DFT results

Q: What does r2SCAN meta-GGA give for zinc-blende ZnO (+5.4% shear deformation between [001] and [110])?
A: The calculated band gap Eg is 1.06 eV.
As measured, unstrained ZnO (zinc blende, F-43m) has a band gap of 3.27 eV.

Q: What does GGA-PBEsol give for Ag2GeO2 (C2/c) (+1% uniaxial strain along [001])?
A: The calculated band gap Eg is 1.20 eV.

Q: What does r2SCAN meta-GGA give for orthorhombic ZrTa3C4 (Pmm2)?
A: The calculated band gap Eg is 0.00 eV.

Q: What does LAK give for orthorhombic Sn2PbSi (Pmm2) (biaxially strained by -0.75% in the (001) plane)?
A: The calculated band gap Eg is 0.00 eV.